Calculated properties

[r²SCAN + one-dimensional multiphonon theory with HSE06 coupling] monoclinic hafnium oxide [P21/c], selenium on the oxygen site (Se_O), O sublattice position coordinated by 4 Hf atoms, mean separation 2.20 Å, total spin magnetization 0 μB (charge state +4), 1 μB (charge state +3), metastable state of the +3 defect (remark: it has rearranged away from the named sites; one charge is never the lowest (negative U); the host also self-traps holes; the repulsion is overstated; depends on where the coupling is taken; such values missed their lab check badly, and real capture can be far faster): direct MPE hole capture cross section at room temperature (initial charge +3) = 2.2e-22 cm²
[r²SCAN+rVV10] clean TiN(100) surface, inhibitor layer of benzotriazole (bound by benzotriazole → C6H4N3* + ½ H2), cell footprint 1.78 nm² (remark: this method missed its lab check on layers' densities and losses; its electronic state is in doubt): reaction energy per added molecule from 0 to 0.6 per nm² = -2.14 eV, reaction energy per added molecule from 0.6 to 1.1 per nm² = -2.24 eV, reaction energy per added molecule from 1.1 to 1.7 per nm² = -2.19 eV, reaction energy per added molecule from 1.7 to 2.2 per nm² = -2.21 eV, reaction energy per added molecule from 2.2 to 2.8 per nm² = -2.31 eV, reaction energy per added molecule from 2.8 to 3.4 per nm² = -2.12 eV
[rev-vdW-DF2] HCOOH on CH2CHCH2/Mo(110) at a precoverage of 2.7 CH2CHCH2/nm², 1.12 nm² of surface per periodic cell: minimum bond length from adsorbed-species oxygen to surface molybdenum = 2.19 Å, minimum bond length from adsorbed-species carbon to surface molybdenum = 2.20 Å, largest O-C bond length inside the adsorbate = 1.49 Å, C–H bond length in the adsorbate = 1.10 Å, O–H bond length in the adsorbate = 0.98 Å
[PBEsol on r²SCAN geometries] cubic tantalum carbide [Fm-3m], vacancy-assisted copper migration, at a Ta lattice site with a paired Ta vacancy, rich limits bounded by the pure elements or by spontaneously forming vacancies, no competing compounds included (remark: the same calculation in r2SCAN missed its lab check; diffusion in real samples may be far faster): Q with thermal equilibrium vacancies (Ta-rich limit) = 7.63 eV, Q with thermal equilibrium vacancies (C-rich limit) = 7.20 eV
[HSE06] orthorhombic disilicon dinitride oxide [Cmc21], copper on the silicon site (Cu_Si), ground-state structure at each charge state q (remark: not checked against measurements): trace of the relaxation volume tensor for q = -1, EF at the VBM = 8.0 Å3, relaxation volume at charge -1, Fermi level at the bottom of the conduction band = -1.2 Å3
[HSE06 on r²SCAN+rVV10 geometries] AlN (wurtzite), Y content 33.3% of cation sites, (0001) film, equibiaxial strain -1%, one SQS realization, cell contents Al32Y16N48 (remark: this method missed its lab check): computed energy band gap (counting any defect levels) = 4.0 eV
[transition-state theory on rev-vdW-DF2//r²SCAN+rVV10] W (110), bare, reaction Ta(NMe2)5 → Ta(NMe2)4* + NMe2* (Ta(NMe2)5 = pentakis(dimethylamido)tantalum) at a full inhibitor layer of bis(dimethylamino)dimethylsilane (bound by SiMe2(NMe2)2 → SiC4H12N* + C2H6N*; 1.3 per nm²), less one molecule per cell,, 10 Pa gas pressure, 1.48 nm² cell (remark: not checked against measurements; its electronic state is in doubt; with estimated vibrations): log10 of the net rate per site in s⁻¹ at 150 °C, for this reaction in the absence of competing ones = -6.4, log10 of the net rate per site in s⁻¹ at 250 °C, for this reaction in the absence of competing ones = -6.4, log10 of the net rate per site in s⁻¹ at 350 °C, for this reaction in the absence of competing ones = -6.4
[B3LYP-D4/C-PCM] second intermediate in the aqueous cleavage of the Si-O bond of SiF3-OGe(OH)3 (a cluster model of SiGe's oxide) by H3PO4, 3 further explicit waters, etchant at 1 mol/L, associative path; at this point: adduct: Si-O bond distance (bond to the leaving group) = 1.723 Å
[r²SCAN+rVV10//rev-vdW-DF2] CH2CHNH2 adsorbed on Al/Ni-terminated NiAl(110) (remark: the same calculation in rev-vdW-DF2 missed its lab check on binding energies): harmonic-oscillator adsorption free energy at 10 Pa, 200 °C = 0.26 eV, harmonic-oscillator adsorption free energy at 10 Pa, 300 °C = 0.54 eV, harmonic-oscillator adsorption free energy at 10 Pa, 400 °C = 0.81 eV
[HSE06] cubic Sc4Ru7Ge6 [Im-3m], r2SCAN-optimized geometry: Sharvin conductance per unit area through the (001) plane = 0.261 ×10¹⁵ S/m², Sharvin conductance per unit area through the (110) plane = 0.272 ×10¹⁵ S/m², Sharvin conductance per unit area through the (111) plane = 0.271 ×10¹⁵ S/m²
[ωB97M-V//r²SCAN+rVV10] AlCl3 on the pristine bixbyite Y2O3 (111) surface, intact molecule, surface coverage 0.52 nm^-2 (remark: not checked against measurements; at best metastable, as a reacted form is lower in r2SCAN+rVV10): adsorption energy using one-half the total energy of free Al2Cl6 as the zero = -3.47 eV
[ωB97M-V//ωB97X-D3(BJ)] gas-phase complex formed between MoF6 and Si(NH2)(OSiH3)3 before they react to yield Mo(NHSi(OSiH3)3)F5 and HF, singlet; second reactant: a molecular model of an amino group on oxide; surface modeled: silicon oxynitride (remark: not checked against measurements): H_rel (298 K, separated reactants as zero) = -47.2 kJ mol⁻¹
[r²SCAN-D4/SMD//B3LYP-D4] solution-phase reaction H3PO4 + SiH(SiH3)3 → Si(SiH3)3(OP(O)(OH)2) + H2 (solvent: water), in pure water, 1 M undissociated molecules, continuum solvation only (remark: checked against only a few measurements): ΔG_rxn at 25 °C = -34.5 kJ mol⁻¹
[LAK on r²SCAN geometries] InP (F-43m) at a substitutional Si doping level of 7.3×10²⁰ cm⁻³ (P-site dopant fraction x = 3.7%), periodic dopant array, charge state q = 0, cell fixed to the undoped r2SCAN+rVV10 lattice, no SOC (remark: not checked against measurements): relative band velocity at EF (doped/undoped, with the dopant-array band-folding correction) = 0.97, band-unfolding weight on the Fermi surface = 71 %, contribution of silicon orbitals to the band on the Fermi surface (FS) = 11 %, percentage contribution of the replaced atom to the undoped band at the Fermi level = 2.7 %
[r²SCAN+rVV10] short-circuited Al(111)/wurtzite GaN(0001)/Al(111) capacitor, 8 cation planes thick, fcc Al strained to fit the film, single domain (remark: not checked against measurements; an electrode reconstructed; an interface reacted): ratio of the out-of-plane polarization in the middle of the film to that of the bulk = 100 %
[r2SCAN] InGaZnO4 [P2/m], Se on O's site, with its cations ordered, on the O site with 2 Ga + 2 Zn neighbours at a mean 2.03 Å, net spin 0 μB at charge +2 and 1 μB at charge +1 (remark: one charge is never the lowest (negative U); one vibration describes it poorly; such barriers missed their lab check, and real ones can be far lower): classical electron capture barrier at charge +2 from the configuration coordinate diagram = 0.19 eV